[DFT-PBE] La5YO9 (Cm), neutral Li interstitial, 30-atom cell: total spin magnetic moment of the cell = 1 μB, largest single-site spin moment (m_max) = 0.073 μB
[DFT-PBEsol] Al2PAs (R3m), Hg substituting for Al (next to 1 As and 3 P), under +4.5% of biaxial strain in the (0001) plane ({111} on the underlying cubic axes), 1 in 14: substitution energy = 1.74 eV
[MACE-MPA-0 (machine-learned potential)] ordered Cd0.25Zn0.75O(11-20) surface (No. 156), 6.6 Å film: specific surface energy = 0.72 J/m²
[PET-OMat-S+D3(BJ) (machine-learned potential)] Hf3Zr2Se10 (P-3m1), Sb substituting for Se (site 1 of 5), 1 in 30: substitution energy = 2.53 eV
[DFT-HSE06] TiHgO2Cl2, 2D form: calculated bandgap = 3.20 eV
[PBE+D3(BJ)] InS (indium sulfide) (No. 194), Cd_In, 1 in 16: a-axis lattice constant = 3.890 Å, c lattice constant = 15.93 Å, mean dopant-site bond length (CN = 4) = 2.586 Å, relative change in mean atomic volume = -0.545 %
[DFT-r2SCAN] La2Ni2Ga3Al intermetallic (No. 65), (100) face, 10.6 Å film: density of states within about 0.2 eV of the Fermi energy = 0.877 states/eV per atom
[WC] Hf2Si3C5 (No. 8), Ta_Hf (site 1 of 2), 1 in 6 (remark: doubtful: the moment doesn't fit the electron count, so bands are partly filled on this k-mesh): total spin magnetic moment of the cell = 0.750 μB, largest single-site spin moment (m_max) = 0.116 μB
[DFT-PBE] NbW intermetallic (No. 11), (001) face, 5.3 Å film: E_vac − E_F = 3.77 eV
[DFT-r2SCAN] MnFePdNi (P4mm), (110) surface, 5.7 Å film: E_vac − E_F = 4.45 eV
[PBE+D3(BJ)] trigonal Te(10-11) surface (No. 152), 14.8 Å film: calculated bandgap = 0.00 eV; vs observed: bulk Te (P3121): band gap 0.33 eV (0 K, direct)
[DFT (LDA)] HfTi2 intermetallic (No. 12), (110) face, 5.7 Å film: E_vac − E_F = 3.61 eV
[HSEsol] 2H-WSe2 (No. 194), Se_W[0], under +1% of biaxial strain in the (0001) plane, 24-atom cell (remark: doubtful): total spin magnetic moment of the cell = 0.500 μB, largest single-site spin moment (m_max) = 0.095 μB
[LAK] Co2Ta3Nb3S12 (cobalt tantalum niobium sulfide) (No. 150): calculated bandgap = 0.00 eV
[DFT-PBEsol] Sr2NI(11-20) surface (No. 166), 4.0 Å film: IP = 2.92 eV
[DFT-PBEsol] In4GaP5 (Imm2), (100) surface, 4.1 Å film: IP = 5.43 eV
[DFT-PBE] IrPd2 (P-3m1), Co substituting for Ir, 1 in 9: a-axis lattice constant = 2.758 Å, c lattice constant = 6.758 Å, mean dopant-site bond length (CN = 12) = 2.731 Å, relative change in mean atomic volume = -0.622 %
[DFT-PBE] ordered Nb0.5Ta0.5Si (No. 38): density of states within about 0.2 eV of the Fermi energy = 0.387 states/eV per atom, mean Fermi velocity ⟨v_F⟩ = 6.794 10⁵ m/s
[DFT-HSE06] zinc-blende Si0.5Sn0.5: calculated widest DOS gap near the Fermi level E_F = 1.117 eV, calculated gap between the highest occupied and lowest unoccupied levels = 1.117 eV
[DFT-PBE] PtSn4 intermetallic (No. 68), (001) face, 9.6 Å film: density of states within about 0.2 eV of the Fermi energy = 0.539 states/eV per atom
[r2SCAN+rVV10] HSnPO3 (No. 9), 2D form, 1 layer: IP = 6.38 eV
[PW91] Si3Ge2Sn (Imm2), (010) surface, 6.0 Å film, hydrogen-capped (remark: doubtful: it includes the strain energy of another functional's geometry): surface energy referenced to the bulk and molecular H2 = 0.222 J/m²
[DFT-PBE] willemite-II Si3N4 (No. 220), Ga_Si, 1 in 12: a-axis lattice constant = 6.536 Å, mean dopant-site bond length (CN = 4) = 1.919 Å, relative change in mean atomic volume = 2.240 %
[PBE+D3(BJ)] CdSnS3 (cadmium tin sulfide) (No. 160), 2D form, 2 layers: density of states within about 0.2 eV of the Fermi energy = 0.257 states/eV per atom